Computed values

rVV10 gives an ultrathin sheet of Zr3TaSe8 in C2/m, No. 12 (2-layer slab) a cleavage energy of 0.44 J/m2. r2SCAN+rVV10+SOC predicts that a (010) slab of Zr2ZnAl in Amm2, No. 38 (thickness t = 8.4 Å) (remark: doubtful: it includes the strain energy of another functional's geometry) has a surface energy of 2.01 J/m2. DFT-HSE06 gives Ni2AgSi in P4/mmm, No. 123 a theoretical band gap of 0.00 eV. optB88-vdW predicts that a (110) slab of Rh5Pt3 in P4/mmm, No. 123 (thickness t = 7.7 Å) has a work function of 5.64 eV. vdW-DF3-opt2 predicts that Bi substituting for Ge (next to 1 C) in Ge2Si3C5 in P1 (1 in 8) has a density of states within about 0.4 eV of the Fermi level of 0.154 states/eV per atom. PET-MAD-S 1.6 (machine-learned potential) predicts that a neutral As vacancy (site 5 of 5) in In6AlAs5Sb2 in P1 (28-atom cell, from the pure elements) has a formation energy of 2.43 eV. DFT-HSE06 predicts that Se substituting for O in MgAl2O4 spinel in Fd-3m (12.5% Se) has a lattice constant a of 8.383 Å, a mean distance from the doped site to its 4 nearest neighbours of 2.343 Å and a change in volume per atom of 11.83 %. LAK predicts that As_V in Cu3Au-type VPt3 (doped with 25% arsenic) has a density of states within about 0.4 eV of the Fermi level of 0.778 states/eV per atom, a spin polarisation near the Fermi level of 34.55 %, a net spin moment of the cell of 5.626 μB and a largest spin moment on one atom of 1.707 μB. DFT-r2SCAN gives a (110) slab of MoNi2Cu in P4/mmm, No. 123 (thickness t = 5.5 Å) a surface energy of 2.54 J/m2. WC gives CsRbNbI6 in F-43m, No. 216 (remark: doubtful: the cell and its end members may not have kept one structure) an energy of mixing from Cs2NbI6 and Rb2NbI6 in the Fm-3m structure of 0.253 meV/atom. DFT-r2SCAN gives a neutral O vacancy (next to 1 Sb and 2 V) in SbVO4 in I41md (24-atom cell) a mean outward shift of the defect site's first shell of neighbours of -0.008 Å and a largest shift of a host atom of 0.313 Å. vdW-DF2 gives a (100) slab of MnFe7 in I4/mmm, No. 139 (thickness t = 9.9 Å) a theoretical band gap of 0.00 eV. DFT-PBEsol gives Pb_Ti in ZrTiTa2Si8 in Pmm2, No. 25 (on 1 of 4 sublattice sites) a substitution energy of 6.10 eV. DFT-PBEsol gives C_O in antiperovskite Ca3SnO (on 1 of 8 sublattice sites) (remark: doubtful: the moment doesn't fit the electron count, so bands are partly filled on this k-mesh) a net spin moment of the cell of 1.243 μB and a largest spin moment on one atom of 0.161 μB. DFT-PBEsol gives Rh4Cu3Ag2 in Imm2, No. 44 a volume of 13.6 Å³/atom. DFT-PBEsol predicts that P_Te in Pd2BiTe3 in P-3m1, No. 164 (on 1 of 18 sublattice sites) has a substitution energy of 0.67 eV.